Calculated properties

Within r2SCAN+rVV10, the etch step (*O)SiF3 + MeOH(g) → *OH + SiF3(OCH3)(g) (MeOH breaking the last Si-O back bond; once the site has reacted with 2 HF) on SiO$_2$ (amorphous, OH surface density 4.1/nm²) (at the Si that starts bonded to F at 1.56, F at 1.57, F at 1.57 and O at 1.60 Å, whose 1.60 Å bond breaks, 1.45 nm² cell) (remark: one patch of a glass that a learned potential made; one site of one small amorphous model; the surface is metastable, as it has a lower form) is found to have a zero-point contribution to the activation barrier measured from the adsorbed reactant of -0.15 eV, a ΔE$_{ZPE}$ of the transition state vs. separated reactants of -0.05 eV, a zero-point vibrational energy (ZPVE) correction to the pre-reaction adsorption energy of 0.1 eV and a ΔE$_{ZPE}$ (separated reactants → separated products) of 0.02 eV.
Within r2SCAN+rVV10, the etch step (*Si)2(*SiCl)Si• + HBr(g) → (*Si)2(*SiCl)SiBr + H(g) (the dangling bond taking Br from HBr) on mono-Cl-terminated Si(100)-(2×1) (one Cl bonded to each dimer atom) (1.18 nm² cell) is found to have a zero-point energy contribution to the activation energy from the adsorbed state of -0.14 eV, a ZPVE correction to the saddle-point energy relative to isolated reactants of -0.11 eV, a ΔZPE_ads (before reaction) of 0.03 eV and a ZPVE correction to ΔE$_{rxn}$ (separated products relative to separated reactants) of -0.13 eV.